Relaxed structures from a DFT study of atomic C adsorbed on Mo(321) precovered with 18.9 O per nm²

They can include metastable forms and reference structures, such as a clean host or a free molecule. Learned potentials proposed many of the starting structures, and made any amorphous part.

A slab (Mo66O21), relaxed in rev-vdW-DF2 with the first 30 atoms held:
87
Lattice="9.9571 0 0 -1.9914 11.1768 0 0 0 25" pbc="T T F"
Mo 0 0 6
Mo 7.966 1.863 6
Mo 5.974 3.726 6
Mo 3.983 5.588 6
Mo 1.991 7.451 6
Mo 0 9.314 6
Mo 2.987 0.532 6.841
Mo 0.996 2.395 6.841
Mo 8.961 4.258 6.841
Mo 6.97 6.121 6.841
Mo 4.978 7.983 6.841
Mo 2.987 9.846 6.841
Mo 5.974 1.065 7.683
Mo 3.983 2.927 7.683
Mo 1.991 4.79 7.683
Mo 0 6.653 7.683
Mo 7.966 8.516 7.683
Mo 5.974 10.379 7.683
Mo 8.961 1.597 8.525
Mo 6.97 3.46 8.525
Mo 4.978 5.322 8.525
Mo 2.987 7.185 8.525
Mo 0.996 9.048 8.525
Mo -0.996 10.911 8.525
Mo 3.983 0.266 9.366
Mo 1.991 2.129 9.366
Mo 0 3.992 9.366
Mo 7.966 5.854 9.366
Mo 5.974 7.717 9.366
Mo 3.983 9.58 9.366
Mo 6.967 0.78 10.214
Mo 4.966 2.653 10.184
Mo 2.976 4.535 10.179
Mo 0.986 6.418 10.192
Mo -1.011 8.259 10.222
Mo 6.969 10.104 10.235
Mo 3.97 6.911 11.049
Mo -0.021 1.339 11.051
Mo 7.943 3.2 11.056
Mo 5.959 5.039 11.056
Mo 2.005 8.792 11.058
Mo -0.015 10.658 11.06
Mo 6.95 7.37 11.846
Mo 4.933 0.013 11.92
Mo 2.966 1.892 11.894
Mo 0.974 3.756 11.885
Mo -0.97 5.55 11.873
Mo 4.991 9.217 11.902
Mo 8.036 0.586 12.737
Mo 5.957 2.365 12.766
Mo 3.962 4.265 12.752
Mo 1.987 6.136 12.767
Mo 0.134 8.104 12.754
Mo 8.086 9.935 12.803
O 8.057 6.448 13.51
O 6.228 8.361 13.489
Mo 0.986 1.238 13.607
Mo 8.949 3.147 13.594
Mo 6.719 4.873 13.641
Mo 1.038 10.675 13.631
Mo 4.787 6.828 13.686
Mo 2.822 8.68 13.714
O 4.47 10.161 13.662
O 3.296 5.494 14.25
O 7.105 1.589 14.291
O 5.244 3.6 14.263
O 1.328 7.349 14.299
O -1.129 8.79 14.312
O 6.917 10.782 14.341
Mo 1.705 3.876 14.595
Mo -0.105 5.726 14.604
Mo 3.644 2.119 14.673
Mo 5.497 0.446 14.892
O 0.324 2.513 15.019
O 8.312 4.443 14.956
O 2.3 0.706 15.07
O 6.205 6.252 15.096
O 4.262 8.201 15.138
O 2.285 10.047 15.118
Mo 7.758 7.475 15.316
Mo 5.534 9.724 15.392
O 1.02 5.068 15.943
O 2.925 3.295 15.972
O 4.835 1.548 16.176
O -0.961 6.757 16.308
O 6.832 8.737 16.302
O 4.817 10.832 16.523

A slab (Mo66O21), relaxed in rev-vdW-DF2 with the first 30 atoms held:
87
Lattice="9.9571 0 0 -1.9914 11.1768 0 0 0 25" pbc="T T F"
Mo 0 0 6
Mo 7.966 1.863 6
Mo 5.974 3.726 6
Mo 3.983 5.588 6
Mo 1.991 7.451 6
Mo 0 9.314 6
Mo 2.987 0.532 6.841
Mo 0.996 2.395 6.841
Mo 8.961 4.258 6.841
Mo 6.97 6.121 6.841
Mo 4.978 7.983 6.841
Mo 2.987 9.846 6.841
Mo 5.974 1.065 7.683
Mo 3.983 2.927 7.683
Mo 1.991 4.79 7.683
Mo 0 6.653 7.683
Mo 7.966 8.516 7.683
Mo 5.974 10.379 7.683
Mo 8.961 1.597 8.525
Mo 6.97 3.46 8.525
Mo 4.978 5.322 8.525
Mo 2.987 7.185 8.525
Mo 0.996 9.048 8.525
Mo -0.996 10.911 8.525
Mo 3.983 0.266 9.366
Mo 1.991 2.129 9.366
Mo 0 3.992 9.366
Mo 7.966 5.854 9.366
Mo 5.974 7.717 9.366
Mo 3.983 9.58 9.366
Mo 6.945 0.794 10.211
Mo 4.95 2.65 10.207
Mo 2.994 4.516 10.206
Mo 0.999 6.396 10.196
Mo -1.012 8.244 10.185
Mo 6.947 10.124 10.18
Mo -0.011 1.343 11.039
Mo 7.958 3.22 11.046
Mo -0.025 10.658 11.047
Mo 5.972 5.052 11.051
Mo 3.973 6.906 11.071
Mo 1.975 8.79 11.07
Mo 6.924 7.399 11.835
Mo 1.025 3.716 11.877
Mo -0.926 5.528 11.883
Mo 4.954 9.269 11.864
Mo 4.941 0.054 11.994
Mo 3.006 1.85 12.042
Mo 8.04 0.667 12.707
Mo 0.016 8.049 12.713
Mo 7.926 9.878 12.681
Mo 6.041 2.448 12.785
Mo 4.058 4.26 12.778
Mo 2.015 6.111 12.795
O 8.317 6.677 13.52
O 6.249 8.511 13.459
O 4.079 10.185 13.488
Mo 0.801 1.191 13.624
Mo 8.965 3.245 13.647
Mo 6.818 5.064 13.63
Mo 0.673 10.439 13.602
Mo 4.773 6.901 13.703
Mo 2.675 8.72 13.709
O 5.468 3.778 14.225
O 7.126 10.965 14.233
O 7.424 1.903 14.283
O 3.354 5.483 14.266
O 1.226 7.269 14.308
O -1.004 8.967 14.302
Mo 1.805 3.709 14.486
Mo -0.029 5.648 14.691
Mo 5.966 0.633 14.89
Mo 3.501 1.458 14.993
O 0.289 2.491 15.044
O 8.305 4.539 15.02
O 2.19 10.391 14.974
O 1.925 0.365 15.142
O 6.333 6.489 15.082
O 4.211 8.332 15.094
Mo 5.495 9.875 15.101
Mo 7.799 7.717 15.379
O 2.981 3.008 15.857
O 1.042 4.893 15.926
O 4.979 1.46 16.237
O -0.914 6.883 16.28
O 6.911 8.964 16.28
O 5.2 11.078 16.397

A slab (Mo66O21), relaxed in rev-vdW-DF2 with the first 30 atoms held:
87
Lattice="9.9571 0 0 -1.9914 11.1768 0 0 0 25" pbc="T T F"
Mo 0 0 6
Mo 7.966 1.863 6
Mo 5.974 3.726 6
Mo 3.983 5.588 6
Mo 1.991 7.451 6
Mo 0 9.314 6
Mo 2.987 0.532 6.841
Mo 0.996 2.395 6.841
Mo 8.961 4.258 6.841
Mo 6.97 6.121 6.841
Mo 4.978 7.983 6.841
Mo 2.987 9.846 6.841
Mo 5.974 1.065 7.683
Mo 3.983 2.927 7.683
Mo 1.991 4.79 7.683
Mo 0 6.653 7.683
Mo 7.966 8.516 7.683
Mo 5.974 10.379 7.683
Mo 8.961 1.597 8.525
Mo 6.97 3.46 8.525
Mo 4.978 5.322 8.525
Mo 2.987 7.185 8.525
Mo 0.996 9.048 8.525
Mo -0.996 10.911 8.525
Mo 3.983 0.266 9.366
Mo 1.991 2.129 9.366
Mo 0 3.992 9.366
Mo 7.966 5.854 9.366
Mo 5.974 7.717 9.366
Mo 3.983 9.58 9.366
Mo 6.968 0.785 10.216
Mo 4.963 2.652 10.185
Mo 2.975 4.532 10.188
Mo 0.976 6.41 10.197
Mo -1.01 8.249 10.214
Mo 6.971 10.114 10.227
Mo -0.013 1.35 11.066
Mo 7.946 3.204 11.058
Mo 5.955 5.05 11.059
Mo 3.956 6.906 11.053
Mo 1.982 8.789 11.057
Mo -0.01 10.668 11.057
Mo 4.988 9.225 11.84
Mo 2.987 1.893 11.906
Mo 0.973 3.745 11.895
Mo 8.97 5.53 11.9
Mo 6.939 7.384 11.852
Mo 4.949 0.027 11.967
Mo 0.092 8.1 12.746
Mo 8.094 9.929 12.745
Mo 8.029 0.61 12.759
Mo 5.988 2.404 12.768
Mo 3.965 4.279 12.76
Mo 1.953 6.102 12.778
O 8.08 6.503 13.53
O 6.214 8.413 13.484
O 4.117 10.063 13.459
Mo 0.941 1.231 13.647
Mo 0.995 10.668 13.637
Mo 8.91 3.171 13.653
Mo 6.708 4.947 13.66
Mo 4.753 6.851 13.688
Mo 2.696 8.613 13.706
O 7.285 1.805 14.29
O 5.251 3.622 14.259
O 3.278 5.489 14.261
O 1.215 7.261 14.328
O -1.163 8.789 14.326
O 7.123 10.935 14.282
Mo 3.664 2.087 14.648
Mo 1.699 3.822 14.594
Mo -0.139 5.678 14.638
Mo 5.72 0.469 14.858
O 8.242 4.46 15.008
O 2.287 10.084 15.047
O 2.311 0.701 15.08
O 0.292 2.495 15.066
O 6.203 6.353 15.128
O 4.238 8.263 15.085
Mo 5.475 9.86 15.079
Mo 7.658 7.625 15.374
O 2.938 3.257 15.957
O 0.932 4.996 15.967
O 4.877 1.507 16.125
O -1.046 6.812 16.274
O 6.811 8.887 16.294
O 4.984 10.982 16.382

A slab (CMo66O21), relaxed in rev-vdW-DF2 with the first 30 atoms held:
88
Lattice="9.9571 0 0 -1.9914 11.1768 0 0 0 25" pbc="T T F"
Mo 0 0 6
Mo 7.966 1.863 6
Mo 5.974 3.726 6
Mo 3.983 5.588 6
Mo 1.991 7.451 6
Mo 0 9.314 6
Mo 2.987 0.532 6.841
Mo 0.996 2.395 6.841
Mo 8.961 4.258 6.841
Mo 6.97 6.121 6.841
Mo 4.978 7.983 6.841
Mo 2.987 9.846 6.841
Mo 5.974 1.065 7.683
Mo 3.983 2.927 7.683
Mo 1.991 4.79 7.683
Mo 0 6.653 7.683
Mo 7.966 8.516 7.683
Mo 5.974 10.379 7.683
Mo 8.961 1.597 8.525
Mo 6.97 3.46 8.525
Mo 4.978 5.322 8.525
Mo 2.987 7.185 8.525
Mo 0.996 9.048 8.525
Mo -0.996 10.911 8.525
Mo 3.983 0.266 9.366
Mo 1.991 2.129 9.366
Mo 0 3.992 9.366
Mo 7.966 5.854 9.366
Mo 5.974 7.717 9.366
Mo 3.983 9.58 9.366
Mo 6.97 0.794 10.199
Mo 4.977 2.666 10.178
Mo 2.949 4.523 10.196
Mo 0.983 6.403 10.213
Mo -1.004 8.256 10.208
Mo 6.97 10.109 10.217
Mo 7.958 3.201 11.048
Mo 3.973 6.917 11.049
Mo -0.005 1.346 11.059
Mo 5.939 5.049 11.051
Mo 2.008 8.791 11.066
Mo -0.014 10.652 11.09
Mo 6.958 7.386 11.83
Mo 4.971 0.016 11.9
Mo 3.02 1.835 11.875
Mo -0.991 5.564 11.852
Mo 4.998 9.244 11.89
Mo 0.965 3.772 12.018
Mo 7.992 0.574 12.726
Mo 5.967 2.414 12.778
Mo 3.983 4.299 12.785
Mo 2.044 6.177 12.775
Mo 0.16 8.077 12.778
Mo 8.067 9.886 12.778
C 2.208 2.932 13.449
O 8.094 6.47 13.523
O 6.348 8.475 13.469
Mo 0.734 1.157 13.646
Mo 8.728 3.116 13.635
Mo 6.71 4.949 13.657
Mo 4.818 6.907 13.675
Mo 2.835 8.739 13.731
O 4.59 10.258 13.651
Mo 1.074 10.811 13.654
O 3.416 5.623 14.232
O 7.172 1.68 14.287
O 5.296 3.661 14.325
O 1.396 7.382 14.305
O -1.073 8.81 14.308
O 7.114 10.914 14.316
Mo -0.079 5.691 14.525
Mo 3.776 2.281 14.713
Mo 5.52 0.474 14.864
O 2.269 0.809 15.033
O 8.256 4.478 14.986
O 6.226 6.337 15.098
O 4.327 8.309 15.12
O 2.317 10.108 15.133
O -0.073 2.282 15.218
Mo 1.377 3.489 15.226
Mo 7.813 7.511 15.322
Mo 5.625 9.793 15.38
O 0.961 5.088 16.039
O 4.883 1.552 16.188
O 2.898 3.263 16.223
O -0.877 6.781 16.252
O 6.913 8.79 16.296
O 4.905 10.911 16.487

A slab (CMo66O21), relaxed in rev-vdW-DF2 with the first 30 atoms held:
88
Lattice="9.9571 0 0 -1.9914 11.1768 0 0 0 25" pbc="T T F"
Mo 0 0 6
Mo 7.966 1.863 6
Mo 5.974 3.726 6
Mo 3.983 5.588 6
Mo 1.991 7.451 6
Mo 0 9.314 6
Mo 2.987 0.532 6.841
Mo 0.996 2.395 6.841
Mo 8.961 4.258 6.841
Mo 6.97 6.121 6.841
Mo 4.978 7.983 6.841
Mo 2.987 9.846 6.841
Mo 5.974 1.065 7.683
Mo 3.983 2.927 7.683
Mo 1.991 4.79 7.683
Mo 0 6.653 7.683
Mo 7.966 8.516 7.683
Mo 5.974 10.379 7.683
Mo 8.961 1.597 8.525
Mo 6.97 3.46 8.525
Mo 4.978 5.322 8.525
Mo 2.987 7.185 8.525
Mo 0.996 9.048 8.525
Mo -0.996 10.911 8.525
Mo 3.983 0.266 9.366
Mo 1.991 2.129 9.366
Mo 0 3.992 9.366
Mo 7.966 5.854 9.366
Mo 5.974 7.717 9.366
Mo 3.983 9.58 9.366
Mo 6.97 0.793 10.2
Mo 4.977 2.666 10.179
Mo 2.95 4.523 10.196
Mo 0.983 6.403 10.214
Mo -1.003 8.256 10.208
Mo 6.97 10.109 10.217
Mo 7.958 3.201 11.049
Mo 3.973 6.917 11.05
Mo -0.005 1.346 11.059
Mo 5.938 5.049 11.051
Mo 2.008 8.791 11.066
Mo -0.015 10.651 11.09
Mo 6.96 7.386 11.83
Mo 4.971 0.015 11.901
Mo 3.02 1.835 11.874
Mo -0.99 5.563 11.852
Mo 4.998 9.243 11.891
Mo 0.966 3.771 12.018
Mo 7.994 0.574 12.727
Mo 5.966 2.412 12.779
Mo 3.984 4.299 12.785
Mo 2.045 6.176 12.775
Mo 0.16 8.076 12.778
Mo 8.067 9.884 12.778
C 2.209 2.933 13.449
O 8.094 6.469 13.523
O 6.349 8.474 13.468
Mo 0.736 1.156 13.646
Mo 8.729 3.114 13.635
Mo 6.711 4.948 13.657
Mo 4.819 6.905 13.677
Mo 2.837 8.737 13.731
O 4.591 10.255 13.652
Mo 1.074 10.809 13.653
O 3.417 5.623 14.232
O 7.172 1.679 14.288
O 5.295 3.66 14.325
O 1.396 7.38 14.305
O -1.072 8.809 14.309
O 7.115 10.912 14.317
Mo -0.078 5.69 14.525
Mo 3.776 2.278 14.713
Mo 5.522 0.471 14.865
O 2.269 0.805 15.032
O 8.257 4.476 14.986
O 6.227 6.335 15.099
O 4.329 8.307 15.122
O 2.317 10.106 15.133
O -0.072 2.281 15.218
Mo 1.378 3.489 15.225
Mo 7.814 7.51 15.322
Mo 5.626 9.792 15.381
O 0.966 5.089 16.038
O 4.884 1.549 16.188
O 2.896 3.257 16.225
O -0.877 6.779 16.253
O 6.916 8.789 16.298
O 4.907 10.911 16.487

A slab (CMo66O21), relaxed in rev-vdW-DF2 with the first 30 atoms held:
88
Lattice="9.9571 0 0 -1.9914 11.1768 0 0 0 25" pbc="T T F"
Mo 0 0 6
Mo 7.966 1.863 6
Mo 5.974 3.726 6
Mo 3.983 5.588 6
Mo 1.991 7.451 6
Mo 0 9.314 6
Mo 2.987 0.532 6.841
Mo 0.996 2.395 6.841
Mo 8.961 4.258 6.841
Mo 6.97 6.121 6.841
Mo 4.978 7.983 6.841
Mo 2.987 9.846 6.841
Mo 5.974 1.065 7.683
Mo 3.983 2.927 7.683
Mo 1.991 4.79 7.683
Mo 0 6.653 7.683
Mo 7.966 8.516 7.683
Mo 5.974 10.379 7.683
Mo 8.961 1.597 8.525
Mo 6.97 3.46 8.525
Mo 4.978 5.322 8.525
Mo 2.987 7.185 8.525
Mo 0.996 9.048 8.525
Mo -0.996 10.911 8.525
Mo 3.983 0.266 9.366
Mo 1.991 2.129 9.366
Mo 0 3.992 9.366
Mo 7.966 5.854 9.366
Mo 5.974 7.717 9.366
Mo 3.983 9.58 9.366
Mo 6.97 0.778 10.213
Mo 4.978 2.656 10.184
Mo 2.981 4.536 10.168
Mo 0.976 6.407 10.191
Mo -1.006 8.249 10.242
Mo 6.976 10.095 10.235
Mo 5.955 5.036 11.035
Mo -0.011 1.338 11.067
Mo 7.959 3.192 11.059
Mo 3.958 6.908 11.074
Mo 2.015 8.794 11.057
Mo -0.012 10.665 11.061
Mo 4.957 0.017 11.898
Mo 3.002 1.893 11.892
Mo 1.036 3.694 11.87
Mo 8.965 5.534 11.895
Mo 6.929 7.358 11.873
Mo 5 9.229 11.916
Mo 8.047 0.581 12.749
Mo 5.948 2.4 12.775
Mo 3.954 4.307 12.774
Mo 1.974 6.174 12.787
Mo 0.178 8.167 12.758
Mo 8.08 9.934 12.801
C 0.231 4.879 13.428
O 8.012 6.475 13.467
O 6.253 8.402 13.506
Mo 0.997 1.321 13.636
Mo 6.65 4.936 13.645
Mo 1.039 10.716 13.637
Mo 8.812 3.105 13.666
Mo 4.766 6.883 13.729
Mo 2.866 8.761 13.712
O 4.612 10.263 13.675
O 7.222 1.709 14.264
O 5.204 3.63 14.275
O 3.283 5.532 14.286
O 1.435 7.492 14.251
O -1.033 8.815 14.32
O 6.981 10.8 14.388
Mo 3.635 2.169 14.648
Mo 1.675 3.931 14.719
Mo 5.528 0.483 14.831
O 2.309 0.738 15.075
O 0.279 2.516 15.073
O 6.202 6.309 15.096
O 2.32 10.128 15.121
O 7.947 4.207 15.185
O 4.317 8.299 15.174
Mo -0.584 5.461 15.276
Mo 7.912 7.431 15.296
Mo 5.672 9.696 15.435
O 2.918 3.329 16.01
O 4.898 1.6 16.106
O 0.919 5.009 16.249
O 6.881 8.776 16.376
O 4.87 10.887 16.425
O -1.102 6.797 16.71

A slab (CMo66O21), relaxed in rev-vdW-DF2 with the first 30 atoms held:
88
Lattice="9.9571 0 0 -1.9914 11.1768 0 0 0 25" pbc="T T F"
Mo 0 0 6
Mo 7.966 1.863 6
Mo 5.974 3.726 6
Mo 3.983 5.588 6
Mo 1.991 7.451 6
Mo 0 9.314 6
Mo 2.987 0.532 6.841
Mo 0.996 2.395 6.841
Mo 8.961 4.258 6.841
Mo 6.97 6.121 6.841
Mo 4.978 7.983 6.841
Mo 2.987 9.846 6.841
Mo 5.974 1.065 7.683
Mo 3.983 2.927 7.683
Mo 1.991 4.79 7.683
Mo 0 6.653 7.683
Mo 7.966 8.516 7.683
Mo 5.974 10.379 7.683
Mo 8.961 1.597 8.525
Mo 6.97 3.46 8.525
Mo 4.978 5.322 8.525
Mo 2.987 7.185 8.525
Mo 0.996 9.048 8.525
Mo -0.996 10.911 8.525
Mo 3.983 0.266 9.366
Mo 1.991 2.129 9.366
Mo 0 3.992 9.366
Mo 7.966 5.854 9.366
Mo 5.974 7.717 9.366
Mo 3.983 9.58 9.366
Mo 6.977 0.796 10.186
Mo 4.967 2.667 10.178
Mo 2.961 4.529 10.187
Mo 0.968 6.369 10.19
Mo -1.005 8.226 10.204
Mo 6.975 10.096 10.195
Mo 5.934 5.058 11.026
Mo 3.989 6.947 11.036
Mo 0.012 10.666 11.042
Mo 0.004 1.344 11.074
Mo 7.96 3.197 11.065
Mo 1.995 8.815 11.051
Mo 5.009 0.016 11.888
Mo 2.977 1.844 11.907
Mo 0.964 3.714 12.009
Mo 8.943 5.545 11.963
Mo 6.961 7.452 12.03
Mo 5.03 9.333 11.954
Mo 8.035 0.521 12.726
Mo 5.952 2.369 12.728
Mo 2.128 6.247 12.658
Mo 0.127 8.07 12.694
Mo 8.069 9.85 12.711
Mo 3.86 4.238 12.769
O 7.971 6.439 13.528
C 2.157 3.037 13.627
O -0.058 4.647 13.626
Mo 6.61 4.869 13.604
Mo 4.787 6.805 13.641
Mo 3.015 8.765 13.639
Mo 0.989 10.614 13.648
Mo 0.862 1.272 13.678
Mo 8.628 3.058 13.733
O -0.508 9.29 14.121
O 7.215 1.65 14.233
O 5.161 3.501 14.235
O 3.225 5.525 14.221
O 1.462 7.444 14.235
O 7.304 10.927 14.233
Mo 5.795 0.062 14.513
Mo 3.79 1.896 14.617
Mo 6.009 9.201 14.688
O 2.267 0.633 15.091
O 7.828 4.307 15.13
Mo 0.619 5.905 15.1
O 5.938 5.983 15.101
O 4.337 8.097 15.079
O 2.339 9.972 15.066
O -0.059 2.282 15.256
Mo 1.491 3.338 15.646
O 7.129 8.13 15.613
O 5.107 10.48 15.709
O 5.005 1.225 15.865
Mo 7.818 6.22 15.904
O -0.46 7.133 16.035
O 3.059 2.925 16.331
O 0.866 4.826 16.625
O 7.616 5.811 17.512

A slab (CMo66O21), relaxed in rev-vdW-DF2 with the first 30 atoms held:
88
Lattice="9.9571 0 0 -1.9914 11.1768 0 0 0 25" pbc="T T F"
Mo 0 0 6
Mo 7.966 1.863 6
Mo 5.974 3.726 6
Mo 3.983 5.588 6
Mo 1.991 7.451 6
Mo 0 9.314 6
Mo 2.987 0.532 6.841
Mo 0.996 2.395 6.841
Mo 8.961 4.258 6.841
Mo 6.97 6.121 6.841
Mo 4.978 7.983 6.841
Mo 2.987 9.846 6.841
Mo 5.974 1.065 7.683
Mo 3.983 2.927 7.683
Mo 1.991 4.79 7.683
Mo 0 6.653 7.683
Mo 7.966 8.516 7.683
Mo 5.974 10.379 7.683
Mo 8.961 1.597 8.525
Mo 6.97 3.46 8.525
Mo 4.978 5.322 8.525
Mo 2.987 7.185 8.525
Mo 0.996 9.048 8.525
Mo -0.996 10.911 8.525
Mo 3.983 0.266 9.366
Mo 1.991 2.129 9.366
Mo 0 3.992 9.366
Mo 7.966 5.854 9.366
Mo 5.974 7.717 9.366
Mo 3.983 9.58 9.366
Mo 6.949 0.797 10.219
Mo 4.954 2.637 10.209
Mo 2.997 4.519 10.2
Mo 0.995 6.391 10.184
Mo -1.016 8.25 10.182
Mo 6.941 10.124 10.194
Mo -0.004 1.353 11.046
Mo -0.03 10.669 11.048
Mo 7.947 3.223 11.053
Mo 5.986 5.061 11.056
Mo 3.982 6.918 11.067
Mo 1.971 8.769 11.062
Mo 6.929 7.404 11.846
Mo 1.017 3.726 11.874
Mo -0.937 5.534 11.884
Mo 4.963 9.299 11.901
Mo 2.928 11.11 11.957
Mo 2.995 1.882 12.054
Mo 8.052 0.684 12.713
Mo 4.064 4.314 12.74
Mo 0.026 8.063 12.696
Mo 7.97 9.917 12.679
Mo 5.971 2.409 12.793
Mo 1.991 6.097 12.77
O 8.331 6.687 13.523
O 6.237 8.515 13.484
C 4.272 1.092 13.639
Mo 6.816 5.055 13.63
O 4.03 10.178 13.586
Mo 0.803 1.212 13.657
Mo 8.987 3.266 13.652
Mo 4.782 6.903 13.713
Mo 2.655 8.66 13.731
Mo 0.711 10.521 13.685
O 5.435 3.77 14.206
O 3.327 5.475 14.249
O 7.122 10.964 14.228
O 7.406 1.922 14.281
O 1.194 7.239 14.283
O -0.955 9.002 14.279
Mo 1.807 3.757 14.439
Mo -0.019 5.635 14.721
Mo 6.044 0.658 15.003
O 8.305 4.541 15.029
O 0.309 2.527 15.061
O 6.356 6.491 15.089
O 4.214 8.3 15.135
O 1.921 9.85 15.09
Mo 5.477 9.863 15.134
O 1.851 0.324 15.281
Mo 7.822 7.727 15.351
Mo 3.448 1.344 15.458
O 3.097 3.055 15.853
O 1.081 4.912 15.946
O -0.91 6.901 16.281
O 6.935 8.965 16.264
O 5.339 11.116 16.419
O 4.917 0.947 16.548

A slab (Mo66O21), relaxed in rev-vdW-DF2 with the first 30 atoms held:
87
Lattice="9.9571 0 0 -1.9914 11.1768 0 0 0 25" pbc="T T F"
Mo 0 0 6
Mo 7.966 1.863 6
Mo 5.974 3.726 6
Mo 3.983 5.588 6
Mo 1.991 7.451 6
Mo 0 9.314 6
Mo 2.987 0.532 6.841
Mo 0.996 2.395 6.841
Mo 8.961 4.258 6.841
Mo 6.97 6.121 6.841
Mo 4.978 7.983 6.841
Mo 2.987 9.846 6.841
Mo 5.974 1.065 7.683
Mo 3.983 2.927 7.683
Mo 1.991 4.79 7.683
Mo 0 6.653 7.683
Mo 7.966 8.516 7.683
Mo 5.974 10.379 7.683
Mo 8.961 1.597 8.525
Mo 6.97 3.46 8.525
Mo 4.978 5.322 8.525
Mo 2.987 7.185 8.525
Mo 0.996 9.048 8.525
Mo -0.996 10.911 8.525
Mo 3.983 0.266 9.366
Mo 1.991 2.129 9.366
Mo 0 3.992 9.366
Mo 7.966 5.854 9.366
Mo 5.974 7.717 9.366
Mo 3.983 9.58 9.366
Mo 6.964 0.788 10.188
Mo 4.964 2.664 10.167
Mo 2.963 4.534 10.165
Mo 0.969 6.383 10.181
Mo -1.004 8.232 10.221
Mo 6.976 10.097 10.204
Mo 5.945 5.069 11.021
Mo 3.971 6.95 11.043
Mo 0.01 10.672 11.044
Mo -0.014 1.337 11.06
Mo 7.954 3.194 11.051
Mo 1.992 8.817 11.063
Mo 4.989 0.042 11.934
Mo 2.96 1.881 11.874
Mo 0.979 3.674 11.933
Mo 8.961 5.531 11.946
Mo 6.957 7.456 12.035
Mo 5.007 9.332 11.96
Mo 8.013 0.509 12.732
Mo 5.986 2.389 12.703
Mo 3.966 4.275 12.689
Mo 2.099 6.164 12.659
Mo 0.123 8.069 12.717
Mo 8.06 9.864 12.721
O 8.039 6.468 13.515
Mo 0.859 1.268 13.64
O 0.039 4.665 13.602
Mo 6.657 4.883 13.59
Mo 4.801 6.8 13.644
Mo 2.967 8.757 13.642
Mo 8.689 3.079 13.69
Mo 0.962 10.632 13.656
O -0.52 9.297 14.136
O 7.246 1.683 14.228
O 5.173 3.53 14.189
O 3.254 5.477 14.181
O 1.441 7.349 14.239
O 7.23 10.884 14.252
Mo 3.644 2.064 14.489
Mo 5.786 0.11 14.606
Mo 6.016 9.158 14.647
O 2.227 0.721 15.064
O 7.869 4.308 15.11
O 5.972 5.982 15.093
O 4.312 8.086 15.066
O 2.319 10.003 15.071
O -0.013 2.302 15.207
Mo 0.653 5.825 15.229
O 7.158 8.118 15.587
O 4.947 1.315 15.725
O 5.064 10.448 15.685
Mo 7.852 6.206 15.898
Mo 1.37 3.268 16.058
O -0.412 7.108 16.072
O 3.107 3.051 16.213
O 0.975 4.912 16.85
O 7.621 5.798 17.505
